Computed values

At the r2SCAN ΔSCF on r2SCAN+rVV10 geometries level, an F atom (in HF, which has no bond to the surface; bonded to H; accepting 2 H bonds from O, donating an H bond to O) of reacted F2 (split into F (on O) and HF (with H from the slab, with no bond to the surface)) on hydroxylated α-Al2O3(0001) (15.3 bridging OH/nm²) (coverage 0.73 × 10¹⁴ cm⁻²) (remark: its lab check passed, but had no case like this; other products may be lower) shows a F 1s core ionization energy (relative to the vacuum level of the surface with no adsorbate, calibrated using one experimental peak) of 689.73 eV.